A neutral yttrium-on-calcium antisite defect (Y_Ca) in Ca2YAu3 (Cmmm) (24-atom supercell) was studied in r2SCAN, where its maximum displacement of a host atom from its unrelaxed position equals 0.108 Å.
A neutral interstitial oxygen atom (O_i) in Ca2La4As3N2 (I4/mmm) (33-atom supercell) was studied in r2SCAN, where its maximum displacement of a host atom from its unrelaxed position equals 0.504 Å.
Within r2SCAN, neutral interstitial lanthanum (La_i) in LaAu10Ag2 (P-1) (26-atom supercell) is found to have a maximum displacement of a host atom from its unrelaxed position of 1.399 Å.
A neutral interstitial copper atom (Cu_i) in SrSiV2O8 (P-3) (36-atom supercell) was studied in r2SCAN, where its maximum displacement of a host atom from its unrelaxed position equals 0.440 Å.
Within r2SCAN, a neutral vacant germanium site (Va_Ge) (site 1 of 8) in ordered Sn0.375Si0.125Ge0.5 (Cm) (48-atom supercell) is found to have a maximum displacement of a host atom from its unrelaxed position of 2.048 Å.
Within r2SCAN, a neutral interstitial hydrogen atom (H_i) in Sr3Al2SnO9 (P-3m1) (45-atom supercell) is found to have a maximum displacement of a host atom from its unrelaxed position of 0.172 Å.
Within PBEsol, a neutral interstitial boron atom (B_i) in TiAg2Cu3Al4 (Cm) (30-atom supercell) is found to have a maximum displacement of a host atom from its unrelaxed position of 0.475 Å.
A neutral interstitial oxygen atom (O_i) in Au5Ag (Amm2) (36-atom supercell) was studied in r2SCAN, where its maximum displacement of a host atom from its unrelaxed position equals 0.244 Å.
A neutral interstitial hydrogen atom (H_i) in copper(I) tetraiodomercurate(II) (Cu2HgI4) (P-42m) (28-atom supercell) was studied in r2SCAN, where its maximum displacement of a host atom from its unrelaxed position equals 0.980 Å.
Neutral interstitial aluminum (Al_i) in ordered In0.2Al0.8Sb (I-4m2) (30-atom supercell) was studied in r2SCAN, where its maximum displacement of a host atom from its unrelaxed position equals 0.061 Å.
Within r2SCAN, a neutral interstitial nitrogen atom (N_i) in HfTa4Nb2C7 (C2/m) (28-atom supercell) is found to have a maximum displacement of a host atom from its unrelaxed position of 0.192 Å.
A neutral interstitial oxygen atom (O_i) in Ta13W3 (Amm2) (32-atom supercell) was studied in r2SCAN, where its maximum displacement of a host atom from its unrelaxed position equals 0.352 Å.
Within r2SCAN, a neutral interstitial boron atom (B_i) in SrNb5O8 (P4/m) (28-atom supercell) is found to have a maximum displacement of a host atom from its unrelaxed position of 0.093 Å.
A neutral chlorine-on-selenium antisite defect (Cl_Se) in C3Se2Cl4 (P2_1/m) (36-atom supercell) was studied in r2SCAN+D3(BJ), where its maximum displacement of a host atom from its unrelaxed position equals 0.654 Å.
Neutral interstitial nickel (Ni_i) in SrNi6P2 (P4/mmm) (36-atom supercell) was studied in r2SCAN, where its maximum displacement of a host atom from its unrelaxed position equals 0.255 Å.
Neutral interstitial calcium (Ca_i) in Cs2CaH4 (I4/mmm) (35-atom supercell) was studied in r2SCAN, where its maximum displacement of a host atom from its unrelaxed position equals 0.504 Å.
Within r2SCAN, a neutral vacant yttrium site (Va_Y) (next to 8 Mg and 6 Y) in Mg2Y3Sc (P4/mmm) (54-atom supercell) is found to have a maximum displacement of a host atom from its unrelaxed position of 0.279 Å.
Within r2SCAN, a neutral Ru vacancy (14-fold site) in Ru3CuAl4 (Pmmm) (32-atom cell) is found to have a maximum displacement of a host atom from its unrelaxed position of 0.074 Å.
Within r2SCAN, neutral interstitial sulfur (S_i) in Mg2Cd3SSe4 (Cm) (30-atom supercell) is found to have a maximum displacement of a host atom from its unrelaxed position of 1.246 Å.
Within r2SCAN, neutral interstitial zinc (Zn_i) in ordered ZnSe0.25Te0.75 (P-43m) (32-atom supercell) is found to have a maximum displacement of a host atom from its unrelaxed position of 0.086 Å.
Within r2SCAN, a neutral interstitial carbon atom (C_i) in Ca3HfPd4 (P4/mmm) (32-atom supercell) is found to have a maximum displacement of a host atom from its unrelaxed position of 0.362 Å.
Within PBEsol, neutral interstitial bromine (Br_i) in In2SnBr2I2 (P-1) (35-atom supercell) is found to have a maximum displacement of a host atom from its unrelaxed position of 1.804 Å.
Within r2SCAN, a neutral Li interstitial in BaIrRhO6 (P312) (27-atom cell) is found to have a maximum displacement of a host atom from its unrelaxed position of 0.199 Å.
A neutral Hf interstitial in Hf4ZrS9Se (P3m1) (60-atom cell) was studied in r2SCAN+D3(BJ), where its maximum displacement of a host atom from its unrelaxed position equals 0.101 Å.
Within r2SCAN, a neutral interstitial neon atom (Ne_i) in K2SiAs2 (Ibam) (30-atom supercell) is found to have a maximum displacement of a host atom from its unrelaxed position of 0.112 Å.
Within r2SCAN, neutral interstitial antimony (Sb_i) in ordered LaP0.2Sb0.8 (I4/mmm) (30-atom supercell) is found to have a maximum displacement of a host atom from its unrelaxed position of 0.256 Å.
A neutral interstitial oxygen atom (O_i) in Sr2Au6Zn3 (R-3c) (44-atom supercell) was studied in r2SCAN, where its maximum displacement of a host atom from its unrelaxed position equals 0.239 Å.
Within r2SCAN, a neutral interstitial hydrogen atom (H_i) in AuSn2Sb (R-3m) (28-atom supercell) is found to have a maximum displacement of a host atom from its unrelaxed position of 0.347 Å.
Neutral interstitial calcium (Ca_i) in calcium metagermanate (CaGeO3) (C2/c) (40-atom supercell) was studied in HSE06, where its maximum displacement of a host atom from its unrelaxed position equals 1.631 Å.
A neutral N vacancy (site 4 of 4) in In3Al3B2N8 (Cmm2) (32-atom cell) was studied in r2SCAN, where its maximum displacement of a host atom from its unrelaxed position equals 0.546 Å.
A neutral In vacancy (next to 2 N) in In2Ga2N3As (Cm) (32-atom cell) was studied in r2SCAN, where its maximum displacement of a host atom from its unrelaxed position equals 0.545 Å.
Neutral interstitial thallium (Tl_i) in TlAu3O6 (C2/m) (30-atom supercell) was studied in r2SCAN+D3(BJ), where its maximum displacement of a host atom from its unrelaxed position equals 0.427 Å.